formula  symmetry  system  theory  remark  result
Sr2HfSnO6  P21/c  holes  r²SCAN+SOC  -  S at carrier concentration 1e+18 cm⁻³ and T = 300 K 760 μV/K; S at carrier concentration 1e+19 cm⁻³ and T = 300 K 562 μV/K; S at carrier concentration 1e+20 cm⁻³ and T = 300 K 364 μV/K; S at carrier concentration 1e+21 cm⁻³ and T = 300 K 169 μV/K
As2Se2S  #160  electron transport  HSE06+SOC  -  S at carrier concentration 1e+18 cm⁻³ and T = 300 K -377 μV/K; S at carrier concentration 1e+19 cm⁻³ and T = 300 K -207 μV/K; S at carrier concentration 1e+20 cm⁻³ and T = 300 K -108 μV/K; S at carrier concentration 1e+21 cm⁻³ and T = 300 K -64 μV/K
Li6O(PO4)Br  #216  electron transport  HSE06+SOC  -  S at carrier concentration 1e+18 cm⁻³ and T = 300 K -414 μV/K; S at carrier concentration 1e+19 cm⁻³ and T = 300 K -223 μV/K; S at carrier concentration 1e+20 cm⁻³ and T = 300 K -74 μV/K
ZnS2O7 (zinc disulfate)  #2  electron transport  r²SCAN+SOC  -  S at carrier concentration 1e+18 cm⁻³ and T = 300 K -418 μV/K; S at carrier concentration 1e+19 cm⁻³ and T = 300 K -226 μV/K; S at carrier concentration 1e+20 cm⁻³ and T = 300 K -75 μV/K
ScWN3 (scandium tungsten nitride)  #11  p-type carriers  r²SCAN+SOC  -  S at carrier concentration 1e+18 cm⁻³ and T = 300 K 682 μV/K; S at carrier concentration 1e+19 cm⁻³ and T = 300 K 483 μV/K; S at carrier concentration 1e+20 cm⁻³ and T = 300 K 286 μV/K; S at carrier concentration 1e+21 cm⁻³ and T = 300 K 98 μV/K
YbCuSb (ytterbium copper antimonide)  #194  p-type carriers  r²SCAN+SOC  The undoped crystal's own electrons and holes change the coefficient by 10 μV/K or more up to 10²¹ per cm³ at 300 K, up to 10²¹ at 600 K and up to 10²¹ at 900 K, and the second set's often at heavier doping and lower temperature too. Those values, of which some even have their sign reversed, hang on the overlap, and on giving electrons and holes the same relaxation time. r2SCAN can close a real gap  S at carrier concentration 1e+18 cm⁻³ and T = 300 K -53 μV/K; S at carrier concentration 1e+19 cm⁻³ and T = 300 K -53 μV/K; S at carrier concentration 1e+20 cm⁻³ and T = 300 K -54 μV/K; S at carrier concentration 1e+21 cm⁻³ and T = 300 K -62 μV/K
BaP3 (barium phosphide)  #14  electron transport  HSE06+SOC  -  S at carrier concentration 1e+18 cm⁻³ and T = 300 K -647 μV/K; S at carrier concentration 1e+19 cm⁻³ and T = 300 K -450 μV/K; S at carrier concentration 1e+20 cm⁻³ and T = 300 K -258 μV/K; S at carrier concentration 1e+21 cm⁻³ and T = 300 K -93 μV/K
sulphotsumoite (Bi3Te2S)  -  p-type carriers  r²SCAN+SOC  The undoped crystal's own electrons and holes change the coefficient by 10 μV/K or more up to 10¹⁹ per cm³ at 300 K, up to 10²⁰ at 600 K and up to 10²⁰ at 900 K, and the second set's often at heavier doping and lower temperature too. Those values hang on the gap, and on giving electrons and holes the same relaxation time. r2SCAN usually makes a gap too narrow. HSE06 gives these bands a gap of 0.05 eV  S at carrier concentration 1e+18 cm⁻³ and T = 300 K 87 μV/K; S at carrier concentration 1e+19 cm⁻³ and T = 300 K 110 μV/K; S at carrier concentration 1e+20 cm⁻³ and T = 300 K 114 μV/K; S at carrier concentration 1e+21 cm⁻³ and T = 300 K 11 μV/K
CdZn3S4 (cadmium zinc sulfide)  #215  p-type carriers  r²SCAN+SOC  -  S at carrier concentration 1e+18 cm⁻³ and T = 300 K 599 μV/K; S at carrier concentration 1e+19 cm⁻³ and T = 300 K 402 μV/K; S at carrier concentration 1e+20 cm⁻³ and T = 300 K 218 μV/K; S at carrier concentration 1e+21 cm⁻³ and T = 300 K 73 μV/K
NaMgSb (sodium magnesium antimonide)  #129  electron transport  HSE06+SOC  -  S at carrier concentration 1e+18 cm⁻³ and T = 300 K -497 μV/K; S at carrier concentration 1e+19 cm⁻³ and T = 300 K -301 μV/K; S at carrier concentration 1e+20 cm⁻³ and T = 300 K -127 μV/K; S at carrier concentration 1e+21 cm⁻³ and T = 300 K -35 μV/K
NZP-type BaTi4(PO4)6  -  p-type carriers  r²SCAN+SOC  The holes are so heavy that they may hop rather than move in bands, which the calculation assumes  S at carrier concentration 1e+18 cm⁻³ and T = 300 K 781 μV/K; S at carrier concentration 1e+19 cm⁻³ and T = 300 K 582 μV/K; S at carrier concentration 1e+20 cm⁻³ and T = 300 K 384 μV/K; S at carrier concentration 1e+21 cm⁻³ and T = 300 K 184 μV/K
Ag2GeS3  Cc  holes  r²SCAN+SOC  The undoped crystal's own electrons and holes change the coefficient by 10 μV/K or more up to 10¹⁹ per cm³ at 900 K, and the second set's often at heavier doping and lower temperature too. Those values, of which some even have their sign reversed, hang on the gap, and on giving electrons and holes the same relaxation time. r2SCAN usually makes a gap too narrow. HSE06 gives these bands a gap of 1.54 eV  S at carrier concentration 1e+18 cm⁻³ and T = 300 K 640 μV/K; S at carrier concentration 1e+19 cm⁻³ and T = 300 K 444 μV/K; S at carrier concentration 1e+20 cm⁻³ and T = 300 K 258 μV/K; S at carrier concentration 1e+21 cm⁻³ and T = 300 K 94 μV/K